[r2SCAN] Ti2Nb3N5 (C2/m): minimum first-shell coordination distance d_min of Nb = 2.188 angstrom, distance from Nb to its farthest first-shell neighbor = 2.220 angstrom